Simulation summary

Q: What does PBE+D3(BJ) give for Hg2AlIn3Te8 (C2)?
A: The CBM effective mass is 0.08 m_0.

Q: What does MACE-MPA-0 (machine-learned potential) give for S_N in WC-type NbN (on 1 of 18 sublattice sites)?
A: The substitution energy E_sub is 2.43 eV.